We ran r2SCAN meta-GGA on substitutional N on an O site near the amorphous SiO2/amorphous InGaZnO4 interface (5.5 Å deep in the a-SiO2 layer measured from interface 1, bonded to 2 Si) (remark: one site in one model; shallow levels aren't counted; a charge that is stable in HSE06 wasn't tried in r2SCAN) and found that its stable charge state at the a-InGaZnO4 VBM is 2 e and its most stable charge state when EF lies at the CBM of a-InGaZnO4 is 0.00 e.